At the PBEsol ΔSCF on r²SCAN+rVV10 geometries level, a surface Mo atom (bonded to 10 Mo, and to S of the adsorbate; 0.1 Å above the adsorbate-free surface's top heavy atom; one of 2 alike) beside intact adsorbed HexSH on bare Mo(110) (coverage 0.89 per nm²) (remark: its lab check passed, but had no case like this; at best metastable, as a reacted form is lower) shows a core-level Mo 3d5/2 binding energy (from the Fermi level, calibrated to one measured line) of 227.70 eV and a core-level Mo 3d5/2 binding-energy shift (relative to the substrate's own line) of -0.19 eV.